DFT results

* one Ne atom on free-standing monolayer 1H-MoS2 with a vacancy of one Mo and three of its S neighbours (cut from the upper face): rev-vdW-DF2 on r²SCAN+rVV10 geometries (remark: r2SCAN+rVV10 missed its lab check on the few such cases measured; the defect has reconstructed, with an atom moved to another site; partly strain, at r2SCAN+rVV10's lattice constant) permeation TS energy (gas-phase reference) 2.76 eV, ΔE‡ for permeation from the upper-side physisorbed minimum 2.81 eV
* one He atom on free-standing graphene with a trivacancy: RPBE-D3(0) on r²SCAN+rVV10 geometries (remark: r2SCAN+rVV10 missed its lab check on the few such cases measured; partly strain, at r2SCAN+rVV10's lattice constant) permeation TS energy (gas-phase reference) 1.64 eV
* one H2 molecule on free-standing graphene with a divacancy rebuilt as three pentagons and three heptagons: rev-vdW-DF2 on r²SCAN+rVV10 geometries (remark: r2SCAN+rVV10 missed its lab check on the few such cases measured; one such state, which may not be the lowest) dissociative chemisorption energy relative to the free gas molecule -0.18 eV